First-principles data

## TiRh4In3 in Im-3m, cubic
DFT-r2SCAN results
magnetization M: 0.0 Bohr magnetons per atom

## half-Heusler HfRhBi
DFT-r2SCAN results
magnetization M: 0.0 Bohr magnetons per atom

## Zr2Ta3Ge4 in Pnma, orthorhombic
DFT-r2SCAN results
magnetization M: 0.0 Bohr magnetons per atom

## Cu3WO6 in Pa-3
DFT-r2SCAN results
magnetization M: 0.0 Bohr magnetons per atom

## Cd16Be7RhO24 in P1, triclinic
DFT-r2SCAN results
magnetization M: 0.0 Bohr magnetons per atom

## BiB3O6 in C2
r²SCAN+rVV10 results
magnetization M: 0.0 Bohr magnetons per atom

## Sr3Ga2As4 in C2/c, monoclinic
DFT-HSE06 results
magnetization M: 0.0 Bohr magnetons per atom

## K2ZnTe2 in Ibam, orthorhombic
HSE06+D3 results
magnetization M: 0.0 Bohr magnetons per atom

## MgMoN2 in P63/mmc, hexagonal
r²SCAN+rVV10 results
magnetization M: 0.0 Bohr magnetons per atom

## Cs8Mg4MoO4(SeO4)7·24H2O in P1, triclinic
DFT-r2SCAN results
magnetization M: 0.0 Bohr magnetons per atom

## Y3ZrN4 in Cmmm, orthorhombic
r²SCAN+rVV10 results
magnetization M: 0.0 Bohr magnetons per atom

## HfTaC2 in R-3m
DFT-r2SCAN results
magnetization M: 0.0 Bohr magnetons per atom

## niobium tetratelluride in P4/mcc, tetragonal
r²SCAN+rVV10 results
magnetization M: 0.0 Bohr magnetons per atom

## Ca24Co5InO36 in P-3, trigonal
DFT-HSE06 results
remark: the magnetic order is undecided
magnetization M: 0.1 Bohr magnetons per atom

## Nd2GeP in Cmcm, orthorhombic
DFT-HSE06 results
remark: 4f moments left out
magnetization M: 0.0 Bohr magnetons per atom

## Zn15PbGe16As8P24 in P1, triclinic
r²SCANh results
magnetization M: 0.0 Bohr magnetons per atom

## C49 titanium disilicide
r²SCAN+rVV10 results
magnetization M: 0.0 Bohr magnetons per atom

## Sr2PtAl in R3m
optB86b-vdW results
magnetization M: 0.0 Bohr magnetons per atom

## PbLa2O2 in I4/mmm, tetragonal
DFT-r2SCAN results
magnetization M: 0.0 Bohr magnetons per atom

## KMgIn3 in I-4m2, tetragonal
DFT-r2SCAN results
magnetization M: 0.0 Bohr magnetons per atom

## Al4GeC4 in P63mc, hexagonal
DFT-r2SCAN results
magnetization M: 0.0 Bohr magnetons per atom

## Y3Cu5 in Cmcm
DFT-r2SCAN results
magnetization M: 0.0 Bohr magnetons per atom

## Ag4O3 in I41/amd
DFT-r2SCAN results
remark: the magnetic order is undecided
magnetization M: 0.0 Bohr magnetons per atom

## TbNiGe2 in Cmcm, orthorhombic
DFT-r2SCAN results
remark: 4f moments left out
magnetization M: 0.0 Bohr magnetons per atom

## ThRuSi3 in I4mm
DFT-r2SCAN results
magnetization M: 0.0 Bohr magnetons per atom

## ErNiAl4 in Cmcm
DFT-r2SCAN results
remark: 4f moments left out
magnetization M: 0.0 Bohr magnetons per atom

## CaZn(CO3)2 in R-3
DFT-HSE06 results
magnetization M: 0.0 Bohr magnetons per atom

## Cs16Ag7Nd8SnBr48 in Fm-3m, cubic
DFT-PBEsol results
remark: 4f moments left out
magnetization M: 0.0 Bohr magnetons per atom

## tetracalcium phosphate in P21, monoclinic
DFT-r2SCAN results
magnetization M: 0.0 Bohr magnetons per atom

## PtSnSi in R-3m, rhombohedral
DFT-r2SCAN results
magnetization M: 0.0 Bohr magnetons per atom

## Ra3MoN4 in Pbca, orthorhombic
DFT-r2SCAN results
magnetization M: 0.0 Bohr magnetons per atom

## Ti3GaAl2 in P-3m1, trigonal
DFT-r2SCAN results
magnetization M: 0.1 Bohr magnetons per atom